harmonic transition-state theory on RPBE//rev-vdW-DF2 predicts that *W(CH) → *W + *CH on W(110) has a decadic logarithm of the forward rate coefficient in s⁻¹ at 200 °C of 11.2, a decadic logarithm of the forward rate coefficient in s⁻¹ at 300 °C of 11.4, a decadic logarithm of the forward rate coefficient in s⁻¹ at 400 °C of 11.6 and a log10 of the site-normalized backward rate constant in s⁻¹ at unit coverages, 300 °C of 7.8.